orthorhombic CsThSnP$_3$ (Cmcm, #63), no spin
functional: r2SCAN
formation energy: -0.47 eV atom⁻¹

orthorhombic La$_{10}$Cu$_7$O$_{22}$ (Cmmm, #65)
functional: r²SCAN+U+rVV10
formation energy: -2.68 eV atom⁻¹

cubic Hf$_3$As$_3$Te (I$\bar{4}$3m, #217)
functional: r2SCAN
formation energy: -1.04 eV atom⁻¹

cubic LiPa$_3$O$_8$ (Pm$\bar{3}$m, #221)
functional: HSEsol
formation energy: -3.69 eV atom⁻¹

cubic Ra$_2$InTaO$_6$ (Fm$\bar{3}$m, #225)
functional: r2SCAN
formation energy: -2.90 eV atom⁻¹

orthorhombic Ti$_3$B$_4$ (Immm, #71)
functional: r2SCAN
formation energy: -0.99 eV atom⁻¹

Cs2Rb2(BF4)2Te (R-3m)
functional: r2SCAN
formation energy: -2.80 eV atom⁻¹

cubic FeSi$_7$H$_6$ (P$\bar{4}$3m, #215)
functional: r2SCAN
formation energy: 0.10 eV atom⁻¹